{"formula": "LaOF(100) (P4/nmm)/InSb(110) (F-43m) interface", "xc": "r2SCAN+rVV10", "work of separation [J/m²]": 0.40, "shortest distance across [Å]": 2.10, "interface dipole [eV]": -1.52}
{"formula": "Nb(110) in contact with ZrSiO4(100) (zircon structure)", "xc": "r2SCAN+rVV10", "remark": "this method failed its lab check", "work of separation [J/m²]": 1.71, "work of adhesion (at most twice the metal's surface energy) [J/m²]": 1.71, "contact angle [degrees]": 108}
{"formula": "P-6m2 TaN(11-20) on P63/mmc V2AlC(0001)", "xc": "r2SCAN+rVV10", "work of separation [J/m²]": 4.90, "shortest distance across [Å]": 2.10, "contact potential [eV]": -0.28}
{"formula": "Pd(111) in contact with TiSi-terminated Ti5Si3(10−11) (Mn5Si3 structure)", "xc": "r2SCAN+rVV10", "remark": "this method failed its lab check", "work of separation [J/m²]": 4.77, "work of adhesion (at most twice the metal's surface energy) [J/m²]": 3.78, "contact angle [degrees]": 0}
{"formula": "NiTiO3(10-11) (R-3)/Ba2HfS4(001) (I4/mmm) interface", "xc": "r2SCAN+rVV10", "work of separation [J/m²]": 0.98, "shortest distance across [Å]": 2.37, "interface dipole [eV]": 1.58}
{"formula": "Pr2O2S(0001) (P-3m1)/Bi2Te3(0001) (R-3m) interface", "xc": "r2SCAN+rVV10", "work of separation [J/m²]": 0.29, "shortest distance across [Å]": 3.25, "interface dipole [eV]": 0.05}
{"formula": "Ba5Nb4O15(0001) (P-3m1)/LiCoO2(0001) (R-3m) interface", "xc": "r2SCAN+rVV10", "work of separation [J/m²]": 2.06, "shortest distance across [Å]": 1.94, "interface dipole [eV]": -0.58}
{"formula": "I41/amd HfSiO4(110) on Fm-3m CrN(100)", "xc": "r2SCAN+rVV10", "work of separation [J/m²]": 1.10, "shortest distance across [Å]": 1.90, "interface dipole [eV]": 1.06}
{"formula": "YSi2(103) (I4_1/amd)/GeSb2Te4(0001) (R-3m) interface", "xc": "r2SCAN+rVV10", "remark": "this method failed a lab check: work of separation", "work of separation [J/m²]": 0.49}
{"formula": "Zr(0001) on Hf-ended SrHfO3(010) (orthorhombic perovskite structure)", "xc": "r2SCAN+rVV10", "remark": "this method failed a lab check: a work of adhesion's change between two substrates", "work of separation [J/m²]": 1.95, "work of adhesion (at most twice the metal's surface energy) [J/m²]": 1.95, "contact angle [degrees]": 90}
{"formula": "KrF2(112) (I4/mmm)/BaSnO3(110) (Pm-3m) interface", "xc": "r2SCAN+rVV10", "work of separation [J/m²]": 2.38, "shortest distance across [Å]": 1.95, "interface dipole [eV]": 1.16}
{"formula": "SrBi2Ta2O9(100) (Cmc2_1)/AlInP2(001) (P-4m2) [zincblende (100)] interface", "xc": "r2SCAN+rVV10", "work of separation [J/m²]": 1.23, "shortest distance across [Å]": 2.15, "interface dipole [eV]": 1.17}
{"formula": "TaAs(103) (I4_1md)/AlAs(110) (F-43m) interface", "xc": "r2SCAN+rVV10", "remark": "this method failed a lab check: work of separation", "work of separation [J/m²]": 0.88}
{"formula": "YPt3(110) (Pm-3m)/La2TiO5(100) (Pnma) interface", "xc": "r2SCAN+rVV10", "remark": "this method failed a lab check: work of separation", "work of separation [J/m²]": 2.23}
{"formula": "P63/mcm Hf5Si3(10-10) on Pm-3m SrTiO3(110)", "xc": "r2SCAN+rVV10", "remark": "this method failed a lab check: work of separation", "work of separation [J/m²]": 2.72}
{"formula": "Pnma Ca2Sn(001) on P4/nmm SrHCl(001)", "xc": "r2SCAN+rVV10", "work of separation [J/m²]": 0.44, "shortest distance across [Å]": 2.73, "interface dipole [eV]": 0.28}
{"formula": "TaN(100) (Fm-3m)/Mo(100) (Im-3m) interface", "xc": "r2SCAN+rVV10", "work of separation [J/m²]": 6.01, "shortest distance across [Å]": 2.12, "contact potential [eV]": -0.75}
{"formula": "CuPd(110) on Si3N4(0001) (β-silicon nitride structure)", "xc": "r2SCAN+rVV10", "remark": "this method failed its lab check", "work of separation [J/m²]": 1.98, "work of adhesion (at most twice the metal's surface energy) [J/m²]": 1.98, "contact angle [degrees]": 89}
{"formula": "ScF3(110) (Pm-3m)/LaCuOS(102) (P4/nmm) interface", "xc": "r2SCAN+rVV10", "work of separation [J/m²]": 1.05, "shortest distance across [Å]": 1.99, "interface dipole [eV]": 2.68}
{"formula": "La2O3(0001) (P-3m1)/Bi4Si3O12(110) (I-43d) interface", "xc": "r2SCAN+rVV10", "work of separation [J/m²]": 0.78, "shortest distance across [Å]": 2.17, "interface dipole [eV]": -0.69}
{"formula": "Ta3B2(111) (P4/mbm)/MnO2(100) (P4_2/mnm) interface", "xc": "r2SCAN+rVV10", "remark": "this method failed a lab check: work of separation", "work of separation [J/m²]": 4.65}
{"formula": "AgInS2(110) (I-42d)/MgGeAs2(110) (I-42d) interface", "xc": "r2SCAN+rVV10", "work of separation [J/m²]": 1.41, "shortest distance across [Å]": 2.30, "interface dipole [eV]": 0.33}
{"formula": "P-4m2 AlInP2(112) [zincblende (110)] on P-4m2 AlInAs2(100) [zincblende (110)], fit 4", "xc": "r2SCAN+rVV10", "work of separation [J/m²]": 1.89, "shortest distance across [Å]": 2.39, "interface dipole [eV]": -0.05}
{"formula": "Pb(111) in contact with Ti-terminated Ti2SC(0001) (211 MAX structure)", "xc": "r2SCAN+rVV10", "work of separation [J/m²]": 2.75, "work of adhesion (at most twice the metal's surface energy) [J/m²]": 0.93, "contact angle [degrees]": 0, "spacing [Å]": 2.41}